crystal & space group & system & functional & remark & result \\
\hline
PtHgSb3 & I4mm & - & LDA (VWN) & - & D(E) averaged from about 0.2 eV below to about 0.2 eV above EF 0.538 states/eV per atom \\
Ba2Cu5S6Y & C2/m & +1.5% isotropic strain within the (100) plane & MACE-MPA-0 (machine-learned potential) & - & volume 21.1 Å3/atom \\
3R-MoS2 & R3m & at 4 GPa & GW (G0W0@PBE) & - & computed energy band gap 0.92 eV \\
AgTe2V & R-3m & - & PBEsol & not the ground state & bare c-axis plasma frequency ωp,c 1.880 eV; orientationally averaged ρλ figure of merit 20.55 10⁻¹⁶ Ω m²; ρ0λ within the basal plane 18.75 10⁻¹⁶ Ω m²; ρ0λ along c 25.46 10⁻¹⁶ Ω m² \\